Calculated properties

Task: estimate the r²SCAN result for a Zn atom (bonded to 4 O; 2.47 Å from the defect) at interstitial H (charge -1; as H on metal; nearest metals Zn at 1.6 Å, In at 2.0 Å, Zn at 2.5 Å, Zn at 2.5 Å and Ga at 3.0 Å) in InGaZnO4 in the amorphous phase (remark: not checked against measurements; a learned potential made the glass; usually not the lowest form at this charge; without the cell's charged background, about 0.2 eV higher per unit of positive charge; with the core hole its sign may differ).
Answer: initial-state Zn 1s binding-energy shift (relative to its element's mean in the defect-free film) -0.39 eV and initial-state Zn 1s binding-energy shift (relative to the same atom without the defect) -0.19 eV